When Ba$_2$LuAuO$_6$ (Fm-3m) is calculated with DFT-HSE06, the theoretical band-gap energy is 3.13 eV.